{"compound": "YAu2", "space_group": "#139", "method": "hybrid DFT (HSE06)", "electronic DOS in a window of about ±0.4 eV centered on the Fermi energy [states/eV per atom]": 0.303}
{"compound": "Au12Cu3Zn", "space_group": "#123", "system": "neutral antisite Cu on the Au sublattice (CuAu) (site 5 of 5), 32 atoms per supercell", "method": "AM05", "electronic DOS in a window of about ±0.4 eV centered on the Fermi energy [states/eV per atom]": 0.288}
{"compound": "Hf3C2N", "space_group": "P-3m1", "system": "neutral N vacancy, 54-atom cell", "method": "optB88-vdW", "electronic DOS in a window of about ±0.4 eV centered on the Fermi energy [states/eV per atom]": 0.167}
{"compound": "V2WB6", "space_group": "#191", "system": "neutral antisite W on the vanadium sublattice (W_V), 27 atoms per supercell", "method": "SCAN", "electronic DOS in a window of about ±0.4 eV centered on the Fermi energy [states/eV per atom]": 0.415}